Calculated properties

Compound, Symmetry, Functional, Formation energy [eV atom⁻¹]
orthorhombic K2AuBr2Cl2, "Cmmm, no. 65", HSE06, -1.24
Ga7As4Sb3, R3m, PET-OMat-S+D3(BJ) (machine-learned potential), -0.17
CaAuAs, P-6m2, optB88-vdW, -0.88
rhombohedral TlTaF6, "R-3, no. 148", HSE06, -3.10
In3GaTe2SeS, Cm, rVV10, -0.40
orthorhombic SrCaRu2P2, "Imma, no. 74", PBEsol, -0.87
tetragonal MnAl2, "P4/mmm, no. 123", PBEsol, -0.18
tetragonal ZrPt2Cu, "I4/mmm, no. 139", PBEsol, -0.84